Simulation summary

1. Nb6VAu (Cmmm): DFT-r2SCAN bare conduction-electron plasma energy E_p 4.17 eV, lowest principal unscreened plasma frequency 3.48 eV, lowest plasmon excitation energy 13.11 eV, localised surface plasmon Q factor (−ε_1/ε_2) for 633 nm light 0.41, absorptance averaged over the solar spectrum in the opaque limit 31 %, fraction of daylight transmitted by a 10-nm-thick film 18 %